| compound | case | theory | quadrupole coupling eQVzz/h of ⁶⁹Ga [MHz] | field-gradient asymmetry η | net spin on the atom (in its Voronoi cell) [electrons] | net s spin on the atom (in its PAW sphere) [electrons] | net p spin on the atom (in its PAW sphere) [electrons] | net d spin on the atom (in its PAW sphere) [electrons] |
|---|---|---|---|---|---|---|---|---|
| gallium(III) nitride (GaN) | point defect V_N, charge 0, spin 1/2, about Cs symmetry, nucleus: Ga with 3 N at 1.95 to 2.00 Å, 3.16 Å from the atom with the most spin, mean of 2 alike | hybrid DFT (HSE06) | 25.1 | 0.41 | 0.146 | 0.036 | 0.043 | 0.009 |